PET-OMat-S (machine-learned potential) run on ordered InP0.5As0.5 in No. 160 finished: formation energy per atom = -0.23 eV atom⁻¹
r2SCAN run on AlB5As6 in No. 38 (remark: doubtful: it includes the strain energy of another functional's geometry) finished: formation energy per atom = 0.36 eV atom⁻¹
PBE run on RuZr3Ni2Si3 in P3m1 finished: formation energy per atom = -0.50 eV atom⁻¹
PBE+D3(BJ) run on VNbSe4 in No. 187 finished: formation energy per atom = -0.76 eV atom⁻¹
PBEsol run on titanium dioxide in No. 137 finished: formation energy per atom = -3.05 eV atom⁻¹ [measured: TiO2 (phase not stated): formation enthalpy -218 kcal/mol (298 K)]
PBE run on Nb2Ru3Co3 in P-4m2 (remark: doubtful: it includes the strain energy of another functional's geometry) finished: formation energy per atom = -0.14 eV atom⁻¹
PET-MAD-S 1.6 (machine-learned potential) run on HfSiC2 in No. 160 finished: formation energy per atom = -0.14 eV atom⁻¹
rSCAN run on ZrGa2 in No. 70 (remark: doubtful: it includes the strain energy of another functional's geometry) finished: formation energy per atom = -0.35 eV atom⁻¹
PBE run on PdFe in No. 221 (remark: not the ground state) finished: formation energy per atom = 0.06 eV atom⁻¹
PBEsol run on Ba2MgCl4I2 in No. 139 finished: formation energy per atom = -2.09 eV atom⁻¹
PET-OMat-S (machine-learned potential) run on Ge2V2Te5 in No. 164, P-3m1 order with 0% unlike pairs (remark: doubtful: it includes the strain energy of another functional's geometry) finished: formation energy per atom = -0.08 eV atom⁻¹
PET-OMat-S+D3(BJ) (machine-learned potential) run on ordered Cd0.25Hg0.75I2 in No. 111 finished: formation energy per atom = -0.64 eV atom⁻¹